Calculated properties

We ran r2SCAN meta-GGA on Zn3MgY in Cmcm and found that its Bader volume averaged over Y sites is 16.1 Å^3, its Bader volume averaged over Mg sites is 8.0 Å^3 and its Bader volume averaged over Zn sites is 24.1 Å^3.
We ran r2SCAN+rVV10 on Ba2SnAs2 in P21/c and found that its energy above the convex hull is 12 meV/atom, its cohesive energy per atom is 3.91 eV per atom, its volumetric mass density is 5.44 g/cm^3 and its E_form (SOC) is -1.099 eV per atom.
When NpRbCs2O5 in Immm is calculated with HSE06 hybrid DFT, the theoretical direct band gap is 3.06 eV, the theoretical fundamental gap including spin–orbit effects is 2.51 eV and the theoretical smallest same-k valence-to-conduction gap with SOC is 2.65 eV.
We ran r2SCAN meta-GGA on Al2Sr3Si3 in Cmcm and found that its average Bader charge of Sr is 1.31 e, its average Bader charge of Al is 0.87 e and its average Bader charge of Si is -1.89 e.
We ran r2SCAN meta-GGA on Ga4Cu6Y in P-6m2 and found that its optical absorption per unit volume of a small spherical particle in water between 400 and 700 nm is 19 μm²/μm³ and its optical absorption per unit volume of a small spherical particle in water between 700 and 1350 nm is 4.1 μm²/μm³.
We ran r2SCAN meta-GGA on GaIr3Sc4 in P4/mmm and found that its magnetic moment per atom is 0.02 μ_B/atom.
When AuZr2ScN in P4/mmm is calculated with r2SCAN meta-GGA, the shortest Sc–N bond length is 2.19 Å, the shortest Zr–N bond length is 2.22 Å and the shortest Zr–Au bond length is 3.12 Å.
We ran r2SCAN meta-GGA on SnZnGe2O6 in C2/c and found that its electric field gradient (EFG) Vzz at germanium nuclei is -6.38 ×10²¹ V/m², its EFG asymmetry (Ge) is 0.77, its absolute value of the nuclear quadrupole coupling constant of germanium is 30.3 MHz and its highest nuclear quadrupole resonance frequency of germanium is 4.79 MHz.
We ran HSE06 hybrid DFT on C14H15N5O4 in P-1 and found that its theoretical electronic band gap is 1.95 eV.
When Ga2ZnRh in Cmcm is calculated with r2SCAN meta-GGA, the perceptual lightness L* is 75, the CIELAB a* is 6, the b* value is 3 and the colour coordinate C* (CIELAB) is 6.
When GaPt4Mg3 in I4/mmm is calculated with r2SCAN meta-GGA, the ε1 at 633 nm is -5.2 and the imaginary part of the dielectric constant at a wavelength of 633 nm is 16.
When C24H34N4O6 in P-1 is calculated with r2SCAN+rVV10, the Bader volume averaged over C sites is 8.4 Å^3, the Bader volume averaged over H sites is 5.6 Å^3, the Bader volume averaged over O sites is 17.4 Å^3 and the Bader volume averaged over N sites is 13.8 Å^3.